Sr15PdGe16O48 [Imm2] | r2SCANh | energy of formation -2.35 eV per atom
YTiP [P4/nmm] | r2SCAN+rVV10 | energy of formation -1.25 eV per atom
Au2BiSb3 [R-3] | DFT (r2SCAN) | energy of formation -0.04 eV per atom
Ta3Ge [I-4] | DFT (LDA) | energy of formation -0.29 eV per atom
Ti2Se [P4/nmm], NM calculation | r2SCAN+rVV10 | energy of formation -0.86 eV per atom
orthorhombic Bi2SiO5 [Cmc21] | DFT (r2SCAN) | energy of formation -1.98 eV per atom
Zr3IrN [Cmcm] | DFT (r2SCAN) | energy of formation -1.27 eV per atom
Th3AsTe3 [P21/m] | r2SCAN+rVV10 | energy of formation -1.43 eV per atom
Ba17Ca9CrO27 [Cm] | PBE0 | energy of formation -2.61 eV per atom
orthorhombic Pt3Si | DFT (r2SCAN) | energy of formation -0.53 eV per atom [experiment: Pt3Si (phase not stated): formation enthalpy = -211 kJ/mol (298 K)]
FeCo5 [Cmmm] | DFT (r2SCAN) | energy of formation -0.07 eV per atom
Y2IrGe [P21/m] | DFT (r2SCAN) | energy of formation -0.94 eV per atom